compound, space group, case, theory, electron affinity [eV]
Cd3Zn2TeSe4, "Imm2, No. 44", "(010) surface, terminated by Se over Zn, from the bulk band edges", hybrid DFT (HSE06), 4.44